Calculated properties

| Formula | Space group | System | Functional | Remark | Mo site-projected magnetic moment inside the PAW augmentation sphere, defect charge +1 [μB] |
|---|---|---|---|---|---|
| inverse spinel Zn₂SnO₄ | P4₁22, no. 91 | Mo_Zn, 4a site, CN = 6 (O), d_avg = 2.13 Å | r²SCAN | a lower state may be missing; the spin is unsure | 2.54 |